{"compound": "CoSi2", "space_group": "Fm-3m", "system": "fluorite-type structure, in shear on (001) along [110], other stresses relaxed", "method": "DFT-r2SCAN", "remark": "the structure may change to another form before the highest stress; past the first instability in r2SCAN", "separation of the cobalt–silicon neighbours most extended by the load when sheared to 14.9% strain [Å]": 2.374, "separation of the cobalt–silicon neighbours most extended by the load when sheared to 15.8% strain [Å]": 2.380, "separation of the cobalt–silicon neighbours most extended by the load when sheared to 17.5% strain [Å]": 2.394, "separation of the cobalt–silicon neighbours most extended by the load when sheared to 21% strain [Å]": 2.428, "separation of the cobalt–silicon neighbours most extended by the load when sheared to 24.5% strain [Å]": 2.464, "separation of the cobalt–silicon neighbours most extended by the load when sheared to 28% strain [Å]": 2.503}